Computed values

Task: estimate the DFT-LDA result for Sc<sub>4</sub>SbTe<sub>4</sub> [No. 12].
Answer: density of states within about 0.4 eV of the Fermi energy 0.371 states/eV per atom

Task: estimate the PET-OMAD-S (machine-learned potential) result for Al<sub>4</sub>InGaN<sub>2</sub>As<sub>4</sub> [No. 8].
Answer: aggregate shear-wave velocity V<sub>S</sub> 2.779 km/s and Debye characteristic temperature from elastic data 346.4 K

Q: What does GGA-PBEsol give for the (001) surface of NbRhAs2 [Pnma] (12.7 Å film)?
A: The workfunction is 4.4 eV.

Task: estimate the r2SCAN+D3(BJ) result for a sheet of Hf2ZrTiSe8 [C2/m] (3 layers).
Answer: cleavage energy 0.4 J/m²

Q: What does HSE give for BaYSe<sub>2</sub>F [No. 123]?
A: The calculated largest E<sub>g</sub> near the Fermi energy is 2.317 eV and the calculated HOMO-LUMO energy gap ΔE<sub>HL</sub> is 2.317 eV.

Q: What does LC-ωPBE give for Be<sub>2</sub>Zn<sub>5</sub>Hg<sub>3</sub>Te<sub>10</sub> [No. 6]?
A: The calculated band-gap energy is 6.1 eV.

Q: What does PET-OMat-S+D3(BJ) (machine-learned potential) give for YHBrI [No. 186]?
A: The C<sub>44</sub> is 8.01 GPa and the ν<sub>H</sub> is 0.243.

Q: What does HSE give for the Sc<sub>5</sub>Rh<sub>6</sub>Ga(001) surface [No. 71] (20.0 Å thick film)?
A: The workfunction is 3.9 eV.